First-principles data

crystal, space group, method, "⟨dNN⟩ (Cd site, 12-fold coordination) [Å]"
Ca₃Cd₆BiSb₂, C2/m, PBEsol, 3.268